| compound | space group | method | result |
|---|---|---|---|
| Nb3Rh2Pt | P4/mmm | DFT-r2SCAN | mean Bader basin volume (Nb) 13.5 Å³; mean Bader basin volume (Rh) 17.5 Å³; mean Bader basin volume (Pt) 19.3 Å³ |
| La3Si4 | Cmcm, orthorhombic | DFT-r2SCAN | permittivity at 633 nm (ε1) 3.3; permittivity at 633 nm (ε2) 23 |
| Ta3Hf3N | Fd-3m, cubic | DFT-r2SCAN | unscreened plasma energy of free electrons 2.08 eV; lowest plasmon 20.74 eV; sunlight absorbed by an opaque piece 40 %; daylight through a 10 nm film 23 %; mean interband ε2 from 800 to 2500 nm 53 |
| SnGa4 | C2/m, monoclinic | DFT-r2SCAN | mean Bader charge (Ga) -0.06 e; mean Bader charge (Sn) 0.25 e |
| MnMg3K4F12 | Im-3m, cubic | r2SCAN+U | mean electron effective mass 0.54 electron masses |
| Ni4Mg8Ca | I4/mmm, tetragonal | DFT-r2SCAN | states at the Fermi level per eV per atom of its element (Ca 3d) 0.67; states at the Fermi level per eV per atom of its element (Ni 3d) 0.44 |
| C19H24Cl2N2O9 | P1, triclinic | r2SCAN+rVV10 | gap slope with pressure -9.0 meV/GPa; calculated gap slope with log volume 0.12 eV; calculated least direct gap slope with log volume -0.16 eV; hydrostatic bulk modulus 13.3 GPa |
| SnIn2Zn2 | P4/mbm, tetragonal | DFT-r2SCAN | reflectance (450 nm) 88 %; reflectance (550 nm) 88 %; reflectance (633 nm) 88 %; reflectance (650 nm) 88 % |
| SrLaAgSe2S | Cmcm | r2SCAN+rVV10 shifted to the HSE06 gap | refractive index at 589 nm (along a) 2.76; refractive index at 589 nm (along b) 2.74; refractive index at 589 nm (along c) 2.70 |
| In3S4 | Fd-3m, cubic | DFT-r2SCAN | reflectance (450 nm) 22 %; reflectance (550 nm) 16 %; reflectance (633 nm) 10 %; reflectance (650 nm) 9 % |
| Bi5Sn2Ba4 | P2/m, monoclinic | r2SCAN+rVV10 | elastic constant (C46) 2.2 GPa |
| MgSbO2Cl | P21/m | r2SCAN+rVV10 | electron mass (along b) 0.55 m_e; electron mass (at 21° from a) 0.94 m_e; electron mass (at 11° from [101]) 1.7 m_e |
| Bi2In6Pd | P-62m, hexagonal | r2SCAN+rVV10 | unscreened plasma energy of free electrons 5.26 eV; least unscreened plasma energy over polarisations 4.96 eV; lowest plasmon 11.87 eV; plasmonic quality −ε1/ε2 at 633 nm 0.71; sunlight absorbed by an opaque piece 23 %; daylight through a 10 nm film 13 % |
| MoW3Se4S4 | P3m1, trigonal | r2SCAN+rVV10 | hole mass (in the ab plane) 0.67 m_e; hole mass (along c) 2.4 m_e |
| La3Mg7Ir4 | C2/m | DFT-r2SCAN | permittivity at 633 nm (ε1) -2.4; permittivity at 633 nm (ε2) 21 |
| InSc2Y | P4/mmm, tetragonal | DFT-r2SCAN | interband ε2 (0.5 eV) 53; interband ε2 (0.75 eV) 36; interband ε2 (1 eV) 31; interband ε2 (1.25 eV) 32; interband ε2 (1.5 eV) 26; interband ε2 (2 eV) 13 |